First-principles data

| Compound | Space group | System | Functional | Remark | Result |
|---|---|---|---|---|---|
| CuCo2Al3 | I4/mmm, No. 139 | [100]–[001] shear strain: +4.5% | mBEEF | - | density of states within about 0.4 eV of the Fermi level 0.468 states/eV per atom |
| MgAl2Nb6C3 | Cc | - | r2SCAN | - | density 6.222 g/cm³; mean distance to the nearest neighbour 2.359 Å; lattice constant a 5.384 Å; lattice constant b 9.323 Å; lattice constant c 14.40 Å; β of the conventional cell 97.14 ° |
| Zr4N | Pm-3m, No. 221 | - | MS2 | doubtful: it includes the strain energy of another functional's geometry | formation energy -0.78 eV per atom |
| tungsten disulfide | P-6m2, No. 187 | under 4.5 GPa | HSE06+D3 | - | mean electron effective mass 0.50 electron masses |
| K2TeBrCl5 | I4mm, No. 107 | +1.2% uniaxial strain parallel to [100] | B3PW91 | - | calculated band gap 3.42 eV |
| CdGeZn2O4 | P2/m, No. 10 | - | vdW-DF2 | doubtful: it includes the strain energy of another functional's geometry | formation energy -1.20 eV per atom |
| MgCd5S4Te2 | P3m1, No. 156 | - | PBEsol | - | volume 27.5 Å³ per atom |
| Sc4FePd | P4/mmm, No. 123 | at the lattice parameters of Sc4FeCo | WC | - | density of states within about 0.2 eV of the Fermi level 0.871 states/eV per atom |